DFT results

r²SCAN run on amorphous form of InGaZnO₄, In atom (bonded to 5 O at 2.05 to 2.18 Å), pristine, quenched model 1 (remark: such values missed their lab check, which had only other elements; a learned potential made the glass) finished: C_Q(¹¹⁵In) = 236 MHz, quadrupole asymmetry parameter η = 0.75